Q: What does HSE06-D3(BJ)//r²SCAN+rVV10 with a ωB97M-V cluster correction give for the etch step (*Si)(*SiH)2Si• + IF5(g) → (*Si)(*SiH)2SiF + IF4(g) (the dangling bond taking F from IF5) on H-Si(110) surface with each top Si atom singly terminated (1.25 nm² slab model) (remark: r2SCAN+rVV10 missed its lab check on barriers; semilocal DFT tends to lower or remove radicals' barriers)?
A: The activation energy from the adsorbed state is 0.45 eV and the barrier height relative to the separated reactants is 0.07 eV.

Q: What does HSE06 ΔSCF on r²SCAN geometries give for a random atom in amorphous In-Zn oxide (In:Zn = 5:1) (defect-free) (remark: not checked against measurements; a learned potential made the glass)?
A: The mean O 1s binding-energy shift of the 16 sites coordinated by 3 In and 1 Zn, referenced to the mean for O in the defect-free film is 0.03 eV, the site-averaged O 1s CLS in 4-fold indium coordination (18 sites, site BE minus mean O BE in the defect-free film) is 0.14 eV, the average Zn 2p binding energy shift of 14 sites with respect to the Zn average in the defect-free film is 0.04 eV, the minimum ΔE_B(Zn 2p) over 14 sites, referenced to the mean for Zn in the defect-free film is -0.32 eV, the Zn 2p core-level binding energy shift relative to the Zn average in the defect-free film (maximum over 14 sites) is 0.48 eV and the site-to-site variation (1σ) in the Zn 2p core-level shift across 14 sites is 0.22 eV.

Q: What does HSE06 give for Si at an interstitial site (Si_i) in cubic Mg3CdTe4 (P-43m, #215) (ordered alloy) (remark: the guest may have taken a host atom's site)?
A: The d_min(Si–Te), q = +4 is 2.53 Å.

Q: What does LAK on r²SCAN geometries give for an In atom (bonded to 6 O; 2.92 Å from the defect) at interstitial H (charge -1; as a hydroxyl; nearest metals In at 2.5 Å, In at 2.6 Å, In at 2.7 Å, In at 2.8 Å and In at 2.9 Å) in In2O3 in the amorphous phase (remark: such values missed their lab check, which had only other elements; a learned potential made the glass; it may ionize in a larger cell; metals trap two of the electrons, and in HSE06 such forms are almost never as stable as charge +1; includes a lasting rearrangement of the glass)?
A: The C_Q(¹¹⁵In) is -258 MHz.

Task: estimate the HSE06 on r²SCAN+rVV10 geometries result for wurtzite-type BeO (stress-free, uniform polarization reversal through the layered hexagonal structure) (remark: not checked against measurements; the saddle didn't fully converge; the band's highest image may be no saddle).
Answer: ΔE_sw (switching barrier) 286.7 meV per formula unit

Task: estimate the DD-PBE0 on HSE06 geometries result for a F–Sc defect pair (FO–ScHf) in orthorhombic hafnium oxide (HfO2) (Pca21, #29) (charge +1, spin 1/2, on the O site with 3 Hf at a mean 2.10 Å, about C1 symmetry, nucleus: Sc with 6 O at 2.08 to 2.27 Å and 1 F at 2.15 Å, part of the defect, 2.27 Å from the atom with the most spin) (remark: a lower, rearranged state exists; the electron may be partly the host's own).
Answer: spin density integrated over the atom's Voronoi cell -0.007 electrons

Q: What does r2SCAN give for a free-standing (100) slab, 1.22 nm thick, of cubic PtAl (P213, #198) (10 atomic layers, mixed Al/Pt termination on both faces with the cut 0.92 Å above the next Al/Pt layer, ordered F adlayer of 4.2 atoms/nm² on the top face, 300 K, current along the less conductive in-plane <100> axis, projected onto atomic spheres)?
A: The fraction of the ballistic conductance carried by layer 6 from the top (Al/Pt) is 7.8 %, the fraction of the ballistic conductance carried by layer 7 from the top (Al/Pt) is 9.0 %, the fraction of the ballistic conductance carried by layer 8 from the top (Al/Pt) is 8.0 %, the fraction of the ballistic conductance carried by layer 9 from the top (Al/Pt) is 12.1 % and the fraction of the ballistic conductance carried by layer 10 from the top (Al/Pt) is 11.5 %.

Task: estimate the PBEsol + harmonic transition-state theory on rescaled r²SCAN geometries and vibrations result for Ar_i migration in tetragonal ruthenium dioxide (RuO2) (P42/mnm, #136) (∥ [001], fastest axis) (remark: not checked against measurements; run without spin, though r2SCAN would give the crystal moments; the small cell strains the interstitial, raising its energy; most of the impurity would be trapped at vacancies, so a measured diffusivity would be lower; reaching this path from the most stable site may cost more).
Answer: log10 of the diffusion coefficient in m²/s at 100 °C -15.4, log10 of the diffusion coefficient in m²/s at 400 °C -12.0, log10 of the diffusion coefficient in m²/s at 800 °C -10.4, activation energy for diffusion from the Arrhenius slope at 400 °C 0.57 eV and log₁₀ of the diffusivity prefactor in m²/s at 400 °C -7.7

Q: What does PBEsol give for a supported Mn_6 cluster on bare TiC(100) (without surface reaction) (remark: the same calculation in r2SCAN+rVV10 missed its lab check)?
A: The ΔE(upright or heaped − flat-lying) is 0.43 eV.

Task: estimate the optB86b-vdW result for In2SSe (GaSe structure) bilayer, AbbA BaaB, layers ordered Se-In-In-S then S-In-In-Se going up (stacking listed bottom to top, anions in uppercase) (remark: not checked against measurements; sensitive to the choice of valence shells).
Answer: d_int (distance between the layers' facing atomic planes) 2.946 Å

Q: What does B2GP-PLYP-D3(BJ)//ωB97X-D3(BJ) give for the gas-phase dissociative ionization e⁻ + Fe(iPr-amd)2 → Fe(iPr-amd)⁺ + iPr-amd + 2 e⁻ (iPr-amd: N,N'-diisopropylacetamidinato) (remark: not checked against measurements)?
A: The thermochemical reaction threshold ΔE(0 K) is 10.15 eV.

Task: estimate the PBEsol + transition-state theory with r²SCAN vibrations result for the Ti adatom on the Si-terminated C54 TiSi2(011) surface (top atoms shifted to the lowest form found in the cut's own cell, with a the shortest axis and c the longest) (remark: the same calculation in r2SCAN missed its lab check on pure metals' adatoms; its lowest form is Si vacancy plus Si adatom plus Ti adatom; a lower path may exist; a lower form of the defect may exist; this form of the face wouldn't be stable in equilibrium).
Answer: log10 D_defect (cm²/s) at 300 °C, ∥ [-100] -13.5, base-10 logarithm of the surface mass-transport coefficient δD in cm³ s⁻¹ in the [-100] direction at 100 °C, stoichiometric material -33.2, base-10 logarithm of the surface mass-transport coefficient δD in cm³ s⁻¹ in the [-100] direction at 300 °C, stoichiometric material -24.8 and base-10 logarithm of the surface mass-transport coefficient δD in cm³ s⁻¹ in the [-100] direction at 400 °C, stoichiometric material -22.5

Q: What does r2SCAN give for GaAlAs2 (P-4m2) with Si on 12.5% of the Ga sites (1.4×10²¹ cm⁻³) (ordered alloy, periodic array of neutral dopants, at the undoped r2SCAN lattice) (remark: the same calculation in HSE06 missed its lab check)?
A: The change in the electron optical mass on including SOC (rigid bands of the undoped host filled with as many electrons) is 0.0 %.

Task: estimate the r²SCAN-D4/SMD//B3LYP-D4 result for the aqueous cleavage of the Si-O bond of Si(CH=CH2)(CH3)2-OSiH3 (a cluster model of a silylated oxide or low-k film) by H3PO4 (3 further explicit waters, etchant at 1 mol/L, direct path with no adduct) (remark: this method missed its lab check).
Answer: complexation free energy at 25 °C (reactant complex minus separated reactants) 23.1 kJ mol⁻¹, ΔG‡ relative to separated reactants (Si-O forming, Si-O breaking, 3 H transfers, 25 °C) 95.6 kJ mol⁻¹ and Gibbs free energy of the product complex relative to the separated reactants at 25 °C 11.6 kJ mol⁻¹

Task: estimate the rev-vdW-DF2//r²SCAN+rVV10 result for the reaction N2H4 → NHNH2* + H* (dissociative adsorption) on W(110) with a half-monolayer (2×1) array of O adatoms in 3-fold hollow positions (lateral cell area of 1.13 nm²) (remark: r2SCAN+rVV10 missed its lab check on barriers).
Answer: activation energy from the adsorbed state 0.58 eV, transition state energy with respect to the isolated reactants -0.95 eV and reverse activation barrier E_a(rev) 0.35 eV

Q: What does PBEsol on HSE06 geometries give for a Ta–Y defect pair (TaZr–YZr) in monoclinic zirconia (charge +1, spin 1/2, about C1 symmetry, nucleus: O with 3 Zr at 2.03 to 2.18 Å, 2.77 Å from the atom with the most spin)?
A: The ¹⁷O Fermi contact term is -5.94 MHz, the axial component of the ¹⁷O hyperfine tensor, (A∥ − A_iso)/2 is -12.8 MHz, the ¹⁷O nuclear quadrupole coupling e²Qq/h is -1.39 MHz and the spin density integrated over the atom's Voronoi cell is 0.083 electrons.

Q: What does rev-vdW-DF2 give for the band of the C-H stretch of CH3 bonded to N (the 2nd highest in wavenumber of 3 such; one mode per cell) at the reacting site after the step Ti(NMe2)4 → Ti(NMe2)3* + NMe2* on Ru(0001), with a quarter layer of O in hcp hollows (2×2) (A_cell = 1.0 nm²) (remark: such values missed their lab check in r2SCAN+rVV10; the product may have lower forms)?
A: The harmonic vibrational frequency is 2668 cm-1.

Task: estimate the r²SCAN+rVV10 result for one Ne atom in Y2Si2O7 glass (at one cell's bottleneck, in a ring of 3 Y, 2 Si and 5 O atoms, centred 1.42 Å from the nearest atom of the undisturbed glass, closest contact Ne to O 2.32 Å, at the transition state) (remark: a learned potential made the glass; bonds of the glass change).
Answer: Ne Bader charge -0.04 e, largest atomic displacement u_max (glass atoms only) 1.12 Å, deformation energy of the glass 0.73 eV and host distortion energy retained after the gas is removed 0.12 eV

Task: estimate the PBEsol on HSE06 geometries result for an O vacancy with added NH (charge +2; 0.4 Å into the amorphous In3GaZn2O8 from the interface; nearest its centre are H at 1.7 Å, N at 1.7 Å and O at 1.9 Å) in a stack of amorphous HfO2 on amorphous In3GaZn2O8 (remark: atoms' shifts narrowly missed their lab check; one small model of the interface; includes a wider rearrangement of the stack; the passivant doesn't stay bonded at the defect; a lower structure may be missing).
Answer: initial-state O 1s XPS shift produced by the defect at a single atomic site 3.7 Å from its center 0.19 eV, initial-state In 3d XPS shift produced by the defect at a single atomic site 3.8 Å from its center 0.24 eV, initial-state O 1s XPS shift produced by the defect at a single atomic site 3.9 Å from its center 0.32 eV, initial-state Zn 2p XPS shift produced by the defect at a single atomic site 3.9 Å from its center 0.33 eV and initial-state Zn 2p XPS shift produced by the defect at a single atomic site 4.5 Å from its center 0.26 eV

Task: estimate the HSE06 + one-dimensional multiphonon theory result for a Si–vacancy defect pair (SiHf–VO) in HZO (HfZrO4) (Pc, #7) (on the O sublattice with 2 Hf and 1 Zr neighbours, average bond length 2.11 Å, total magnetization 1 μB for q = +1 and 0 μB for q = 0, in a metastable structure at q = +1) (remark: it has rearranged away from the named sites; one charge is never the lowest (negative U); the host also self-traps holes; such values missed their lab check badly, and real capture can be far faster).
Answer: direct nonradiative multiphonon hole capture cross section at T = 300 K, initial charge state 0 1.1e-19 cm², direct nonradiative multiphonon hole capture cross section at T = 150 K, initial charge state 0 2.7e-20 cm², direct nonradiative multiphonon hole capture cross section at T = 450 K, initial charge state 0 4.8e-19 cm², hole trapping coefficient at 300 K via direct multiphonon emission, trap charge state 0 prior to capture 8.4e-13 cm³/s and activation energy of the hole capture cross section near 300 K for charge state 0 0.08 eV

Task: estimate the HSE06 result for a B–In defect pair (BGa–InGa) in gallium nitride (GaN) (charge +1, spin 1/2, about C1 symmetry, nucleus: In with 4 N at 2.09 to 2.16 Å, part of the defect, 3.83 Å from the atom with the most spin) (remark: the isotropic part lacks core polarization).
Answer: isotropic part of the ¹¹⁵In hyperfine interaction -2.89 MHz and anisotropic ¹¹⁵In hyperfine interaction constant b (A∥ = a + 2b) 0.33 MHz

Q: What does HSE06 give for a Si vacancy near the SiO2/Si0.75Ge0.25(110) interface (Si0.75Ge0.25 strained to Si) (2.6 Å into Si0.75Ge0.25 from interface 2, site bonded to 2 Ge + 2 Si, E_F at the Si0.75Ge0.25 VBM, against Si) (remark: one site in one model; includes a wider rearrangement of the stack; not checked against measurements)?
A: The formation energy (q = 0) is 3.48 eV.

Q: What does PBEsol give for the band of the bend of OH bonded to three La (the lower in wavenumber of 2 such; 5 modes per cell) at the reacting site after the step O-H* + MoO2Cl2 → O-MoO2Cl* + HCl on hexagonal La2O3(0001) hydroxylated to 10.0 OH groups per nm² (A_cell = 1.2 nm²) (remark: not checked against measurements; one of several forms of this termination; the product may have lower forms)?
A: The IR intensity per cell with the field normal to the surface is 5.2 km/mol.

Q: What does PBE0-D3(BJ)//ωB97X-D3(BJ) give for the exit-channel complex of the gas-phase HfH2(CH3O)2 + SiH4 → HfH3(CH3O) + SiH3OCH3 ligand exchange (in the singlet electronic state) (remark: not checked against measurements)?
A: The H_rel (298 K, separated reactants as zero) is 37.2 kJ mol⁻¹.